Simulation summary

DFT (r2SCAN) predicts that Y7CdF23 (Pm) has a self-trapping energy EST of a hole of 1.68 eV and a depth of the hole polaron level of 3.72 eV.